Computed values

HSE06 predicts that a C atom (bonded to 1 C at 1.26 Å and 2 Si at 1.89 to 1.90 Å; bonded to the added C; 6.0 Å into the 4H-SiC from the interface at the Si face (0001) of 4H-SiC) at interstitial C (charge +2; 6.8 Å into the 4H-SiC from the interface at the Si face (0001) of 4H-SiC) in a stack of SiO2 on the polar faces of 4H-SiC (remark: one small model of the interface) has a ground-state intrinsic atomic orbital (IAO) charge on the carbon atom of -0.30 e.